First-principles data

Crystal	Symmetry	Method	Real part of the dielectric constant at a wavelength of 633 nm	Imaginary permittivity ε″ at 633 nm
Rh2HfGe	I4/mmm, No. 139	r2SCAN meta-GGA	6.6	27
Mg4PdSb	C2/c, No. 15	r2SCAN meta-GGA	-4.2	26
Ce7Ni3	P63mc, No. 186	r2SCAN meta-GGA	-6.1	22
Zr2RhAu	P4/mmm, No. 123	r2SCAN meta-GGA	-8.5	10